Au2AsTe (Cm) by r²SCAN+rVV10 => second-order elastic constant C44 40.3 GPa, second-order elastic constant C55 24.9 GPa, second-order elastic constant C66 7.8 GPa, second-order elastic constant C15 -1.5 GPa, second-order elastic constant C25 25.3 GPa, second-order elastic constant C35 5.0 GPa
MgAgCsS2 (Cmme) by r²SCAN+rVV10 => second-order elastic constant C11 54.7 GPa, second-order elastic constant C12 11.3 GPa, second-order elastic constant C13 16.8 GPa, second-order elastic constant C22 41.8 GPa, second-order elastic constant C23 19.9 GPa, second-order elastic constant C33 44.0 GPa